We ran GGA-PBEsol on ordered Hg0.25Cd0.75Te in Pmm2 (remark: without LO-TO splitting) and found that its highest optical phonon frequency at Γ is 153 cm^-1.
When ScInS3 in P2_1/m is calculated with r2SCAN+D3(BJ)+SOC, the calculated band gap is 1.76 eV.